First-principles data

Formula  Symmetry  Case  Theory  Remark  ΔE_sub [eV]
rhombohedral bismuth  R-3m, No. 166  Pb on a lattice site, 1/32 substitution  HSE06 hybrid DFT  doubtful: it includes the strain energy of another functional's geometry  0.33
ordered SnSe1.5Te0.5  Pm, No. 6  substitutional Sb on the Sn site (next to 5 Se and 1 Te), 1/8 substitution  r²SCAN+rVV10  -  0.74